DFT results

Task: estimate the DFT-r2SCAN result for B1 Mg2 N4 P1 (space group I$\bar{4}$).
Answer: modulus of rigidity 119 GPa and modulus of elasticity 301 GPa

Q: What does r2SCAN+U give for Cu1 Ga2 O4 (space group I4$_1$/amd)?
A: The modulus of rigidity is 76 GPa and the modulus of elasticity is 201 GPa.

Task: estimate the DFT-r2SCAN result for rhombohedral LaNiO$_3$.
Answer: modulus of rigidity 80 GPa and modulus of elasticity 210 GPa

Q: What does DFT-r2SCAN give for ordered Mg$_{0.5}$Zn$_{0.5}$Mn (space group F$\bar{4}$3m)?
A: The modulus of rigidity is 43 GPa and the modulus of elasticity is 107 GPa.

Q: What does r2SCAN+rVV10 give for ordered InSb$_{0.75}$As$_{0.25}$ (space group P$\bar{4}$3m)?
A: The modulus of rigidity is 23 GPa and the modulus of elasticity is 60 GPa.

Task: estimate the DFT-r2SCAN result for SrIr2As2 (space group I4/mmm).
Answer: modulus of rigidity 30 GPa and modulus of elasticity 81.8 GPa

Task: estimate the DFT-r2SCAN result for Au1 In1 O4 Zn2 (space group R3m).
Answer: modulus of rigidity 38 GPa and modulus of elasticity 105 GPa

Task: estimate the DFT-r2SCAN result for Hf1 Nb1 Sc2 Si2 (space group P$\bar{4}$m2).
Answer: modulus of rigidity 50 GPa and modulus of elasticity 130 GPa

Task: estimate the r2SCAN+U result for H2 Mn3 O4 (space group I2$_1$3).
Answer: modulus of rigidity 16 GPa and modulus of elasticity 44 GPa

Task: estimate the r2SCAN+rVV10 result for Li1 N2 O1 Y1 Zr1 (space group Imm2).
Answer: modulus of rigidity 81 GPa and modulus of elasticity 206 GPa

Task: estimate the DFT-r2SCAN result for Cu1 O3 Y1 (space group Pnma).
Answer: modulus of rigidity 67 GPa and modulus of elasticity 172 GPa

Task: estimate the r2SCAN+U result for O4 V3 (space group I4$_1$md).
Answer: modulus of rigidity 62 GPa and modulus of elasticity 168 GPa

Q: What does r2SCAN+rVV10 give for Cs2 Te1 (space group Fm$\bar{3}$m)?
A: The modulus of rigidity is 4 GPa and the modulus of elasticity is 10 GPa.

Task: estimate the DFT-r2SCAN result for BaAu2SnS4 (space group Pban).
Answer: modulus of rigidity 13 GPa and modulus of elasticity 34 GPa

Task: estimate the r2SCAN+U result for Ca1 Fe1 O4 V1 (space group P2$_1$/c).
Answer: modulus of rigidity 95 GPa and modulus of elasticity 243 GPa

Q: What does DFT-r2SCAN give for C15 HfFe$_2$ (space group Fd$\bar{3}$m)?
A: The modulus of rigidity is 97 GPa and the modulus of elasticity is 241 GPa.